Calculated properties

cubic BAs [F-43m], P on B's site, charge +1, 1 unpaired electron
functional: r²SCAN
remark: rough, as its electronic state depends on the k-points
distance between P and its nearest As neighbour: 2.30 Å
spring constant for stretching between phosphorus and the closest arsenic atom: 10.1 eV/Å²
P–As distance (2nd to 4th nearest As atoms): 2.33 Å
P–As stretching force constant for the 2nd to 4th nearest As atoms: 5.4 eV/Å²